DFT results

| Crystal | Symmetry | Theory | Density of states at the Fermi level [per eV per atom] |
|---|---|---|---|
| orthorhombic TaNb2W3Mo6 | Immm | r2SCAN | 0.48 |
| orthorhombic Ta5Nb6Pt | Immm | r2SCAN | 0.91 |
| Pd6AuBi3 | C2/m | r2SCAN | 0.54 |
| monoclinic Sr2Ca2Ni3C5 | C2/m | r2SCAN | 0.19 |
| monoclinic Ta3S4 | C2/m | r2SCAN | 0.41 |
| Sr2Au6AlSi | R-3m | r2SCAN | 0.32 |
| rhombohedral AgIn3 | R-3m | r2SCAN | 0.34 |
| monoclinic Ta3NbC | C2/m | r2SCAN | 0.59 |
| Ag6In2Al | C2/c | r2SCAN | 0.30 |
| orthorhombic Zr5Ru6Zn | Immm | r2SCAN | 0.36 |
| tetragonal Sc4CoPt3 | I4/mmm | r2SCAN | 0.50 |
| orthorhombic ordered Sr0.5Ca0.5Ag2 | Imm2 | r2SCAN | 0.36 |
| SrNi5Sb3 | Cmcm | r2SCAN | 0.51 |
| Co2Ni4Rh3 | P-1 | r2SCAN | 0.90 |
| La5InGe2 | I4/mcm | r2SCAN | 0.82 |
| tetragonal MoPd2Pt | I4/mmm | r2SCAN | 0.60 |